Simulation summary

r2SCAN shifted to the HSE06 gap run on monoclinic Gd2WO6 finished: RI (long-wavelength limit) = 2.09, clamped-ion dielectric permittivity ε(∞) = 4.38, n(589 nm) = 2.14, optical birefringence (λ → ∞) = 0.077, birefringence at 589 nm = 0.086, Abbe number = 33
r2SCAN+rVV10 shifted to the HSE06 gap run on RbSrAsCl6 (P312) finished: RI (long-wavelength limit) = 1.81, clamped-ion dielectric permittivity ε(∞) = 3.28, n(589 nm) = 1.87, optical birefringence (λ → ∞) = 0.017, birefringence at 589 nm = 0.020, Abbe number = 19
r2SCAN+rVV10 shifted to the HSE06 gap run on MgIn2Te2Se2 (C2) finished: RI (long-wavelength limit) = 2.63, clamped-ion dielectric permittivity ε(∞) = 6.90, n(589 nm) = 3.02, optical birefringence (λ → ∞) = 0.103, birefringence at 589 nm = 0.193, optical absorption edge at 1 μm⁻¹ (direct transitions only) = 2.09 eV
r2SCAN shifted to the HSE06 gap run on Sr3CdPtO6 (R-3c) finished: RI (long-wavelength limit) = 2.08, clamped-ion dielectric permittivity ε(∞) = 4.34, n(589 nm) = 2.14, optical birefringence (λ → ∞) = 0.097, birefringence at 589 nm = 0.110, Abbe number = 26